KAlSbH (R3m) (+1% biaxial strain in the (0001) plane) was studied in r2SCAN, where its ε(0) equals 9.3.

GaN (R3m) (on the lattice of AlN) was studied in r2SCAN, where its ε(0) equals 8.8. Experimentally, unstrained GaN (wurtzite, P63mc) has a static permittivity of 9.

HfCl4 (I41/amd) was studied in r2SCAN, where its ε(0) equals 20.7.

Within r2SCAN, Mg5ZnSe6 (Cm) is found to have an ε(0) of 7.2.